Simulation summary

Compound & Symmetry & Method & Volume [Å³/atom] \\
\hline
Mg2Pd3Sn & P-3m1 & PET-MAD-S 1.6 (machine-learned potential) & 16.4 \\